DFT results

trigonal thallium pyrovanadate (P3̄m1, no. 164) was studied in G0W0 from r²SCAN (with r²SCAN's spin-orbit coupling added), where its calculated minimum direct band gap (G0W0+SOC) equals 3.94 eV and its calculated energy of the minimum direct gap above E_g in G₀W₀ with SO coupling equals 0.05 eV.

Within G0W0 from r²SCAN (with r²SCAN's spin-orbit coupling added), monoclinic SrPbO₂ (P2₁/m, no. 11) is found to have a calculated minimum direct band gap (G0W0+SOC) of 3.74 eV and a calculated energy of the minimum direct gap above E_g in G₀W₀ with SO coupling of 0.19 eV.

tetragonal thallous fluoride (P4/nmm, no. 129) was studied in G0W0 from r²SCAN (with r²SCAN's spin-orbit coupling added), where its calculated minimum direct band gap (G0W0+SOC) equals 4.57 eV and its calculated energy of the minimum direct gap above E_g in G₀W₀ with SO coupling equals 0.04 eV.

Within G0W0 from r²SCAN (with r²SCAN's spin-orbit coupling added), monoclinic SnICl (P2₁/c, no. 14) is found to have a calculated minimum direct band gap (G0W0+SOC) of 3.75 eV and a calculated energy of the minimum direct gap above E_g in G₀W₀ with SO coupling of 0.00 eV.

scheelite calcium tungsten oxide was studied in G0W0 from r²SCAN (with r²SCAN's spin-orbit coupling added), where its calculated minimum direct band gap (G0W0+SOC) equals 6.46 eV and its calculated energy of the minimum direct gap above E_g in G₀W₀ with SO coupling equals 0.00 eV.

Within G0W0 from r²SCAN (with r²SCAN's spin-orbit coupling added), trigonal SrGaGeH (P3m1, no. 156) is found to have a calculated minimum direct band gap (G0W0+SOC) of 1.45 eV and a calculated energy of the minimum direct gap above E_g in G₀W₀ with SO coupling of 0.21 eV.

orthorhombic Zn(NH₃)CN₂ (P2₁2₁2₁, no. 19) was studied in G0W0 from r²SCAN (with r²SCAN's spin-orbit coupling added), where its calculated minimum direct band gap (G0W0+SOC) equals 5.68 eV and its calculated energy of the minimum direct gap above E_g in G₀W₀ with SO coupling equals 0.05 eV.

rhombohedral Sc₂(SeO₃)₃·3H₂O (R3c, no. 161) was studied in G0W0 from r²SCAN (with r²SCAN's spin-orbit coupling added), where its calculated minimum direct band gap (G0W0+SOC) equals 7.84 eV and its calculated energy of the minimum direct gap above E_g in G₀W₀ with SO coupling equals 0.02 eV.